DFT results

| Crystal | Symmetry | Functional | Remark | Top optical phonon [cm⁻¹] |
|---|---|---|---|---|
| TiNb$_{3}$ | Immm, No. 71 | DFT-HSE06 | without LO-TO splitting | 220 |